DFT results

Compound & Case & Theory & Result \\
\hline
gaseous Bi(NMe2)2 & name: bis(dimethylamido)bismuth & ωB97M-V//ωB97X-D3(BJ) & Bi 6p share of the orbital emptied by vertical ionization 75 %; N 2p share of the orbital emptied by vertical ionization 18 %; root-mean-square radius of the orbital emptied by vertical ionization 2.0 Å \\
gaseous BiI2 & name: bismuth diiodide & ωB97M-V//ωB97X-D3(BJ) & Bi 6p share of the orbital emptied by vertical ionization 73 %; I 5p share of the orbital emptied by vertical ionization 25 %; root-mean-square radius of the orbital emptied by vertical ionization 2.1 Å \\